{"compound": "GeMo2O2", "system": "sheet", "method": "MS2", "D(E) averaged from about 0.2 eV below to about 0.2 eV above EF [states/eV per atom]": 0.880}
{"compound": "titanium mononitride", "method": "DFT-PBE", "D(E) averaged from about 0.2 eV below to about 0.2 eV above EF [states/eV per atom]": 0.422, "mean Fermi velocity ⟨vF⟩ [10⁵ m/s]": 7.066}
{"compound": "C2TaZr", "space_group": "Pmm2, No. 25", "method": "DFT-PBE", "D(E) averaged from about 0.2 eV below to about 0.2 eV above EF [states/eV per atom]": 0.668, "mean Fermi velocity ⟨vF⟩ [10⁵ m/s]": 3.162}
{"compound": "strontium disilicide", "space_group": "R-3m, No. 166", "method": "DFT (r2SCAN)", "D(E) averaged from about 0.2 eV below to about 0.2 eV above EF [states/eV per atom]": 0.158}
{"compound": "NiW", "space_group": "P4/mmm", "system": "+1.2% shear strain between [100] and [001]", "method": "rSCAN", "D(E) averaged from about 0.2 eV below to about 0.2 eV above EF [states/eV per atom]": 0.849, "total energy per atom referenced to zero strain [meV atom⁻¹]": 0.914, "shearing stress [GPa]": 1.903}
{"compound": "Hf2Ta3C5", "space_group": "C2/m", "method": "revTPSS", "D(E) averaged from about 0.2 eV below to about 0.2 eV above EF [states/eV per atom]": 0.262}
{"compound": "Ge5Sn", "space_group": "I-4m2, No. 119", "method": "DFT (LDA)", "D(E) averaged from about 0.2 eV below to about 0.2 eV above EF [states/eV per atom]": 0.047}
{"compound": "TaSnSe4", "space_group": "P-3m1", "system": "on the lattice of VSnSe4", "method": "rev-vdW-DF2", "D(E) averaged from about 0.2 eV below to about 0.2 eV above EF [states/eV per atom]": 0.337}
{"compound": "Si4Ge3C", "space_group": "Pm", "method": "DFT-PBE", "D(E) averaged from about 0.2 eV below to about 0.2 eV above EF [states/eV per atom]": 0.133}
{"compound": "AsGe2V", "system": "sheet, under an in-plane biaxial strain of -0.5%", "method": "DFT-PBE", "D(E) averaged from about 0.2 eV below to about 0.2 eV above EF [states/eV per atom]": 0.430, "total energy per atom referenced to zero strain [meV atom⁻¹]": 0.298, "average in-plane stress (tensile positive) [N/m]": -0.273}
{"compound": "GaLi2Pt", "space_group": "F-43m, No. 216", "method": "DFT-PBE", "D(E) averaged from about 0.2 eV below to about 0.2 eV above EF [states/eV per atom]": 0.338, "mean Fermi velocity ⟨vF⟩ [10⁵ m/s]": 8.639}
{"compound": "MoNbS6W", "space_group": "Cm, No. 8", "system": "+2% biaxial strain parallel to (100), zero out-of-plane strain", "method": "PBE+D3(BJ)", "D(E) averaged from about 0.2 eV below to about 0.2 eV above EF [states/eV per atom]": 0.315, "total energy per atom referenced to zero strain [meV atom⁻¹]": 7.974, "average of the two in-plane principal stresses (tension taken as positive) [GPa]": 3.770}
{"compound": "Mg3Li2Au", "space_group": "P-3m1", "system": "+1.5% biaxial strain in the (10-10) plane, other dimensions held", "method": "RPBE", "D(E) averaged from about 0.2 eV below to about 0.2 eV above EF [states/eV per atom]": 0.354, "total energy per atom referenced to zero strain [meV atom⁻¹]": 2.915, "average of the two in-plane principal stresses (tension taken as positive) [GPa]": 1.485}
{"compound": "ZrTiTe4", "system": "sheet", "method": "DFT-PBEsol", "remark": "doubtful", "D(E) averaged from about 0.2 eV below to about 0.2 eV above EF [states/eV per atom]": 0.340}
{"compound": "GeHfN2", "space_group": "P4/mmm, No. 123", "method": "revPBE", "D(E) averaged from about 0.2 eV below to about 0.2 eV above EF [states/eV per atom]": 0.353, "mean Fermi velocity ⟨vF⟩ [10⁵ m/s]": 7.029}
{"compound": "IrAuCd4Al2", "space_group": "R3m", "method": "DFT-PBE", "D(E) averaged from about 0.2 eV below to about 0.2 eV above EF [states/eV per atom]": 0.360}